Formula & Symmetry & Functional & Birefringence magnitude & Real part of the refractive index \\
\hline
KNbO2 & P63/mmc & r2SCANh, of the electrons alone, at long wavelengths & 1.159 & 2.777 \\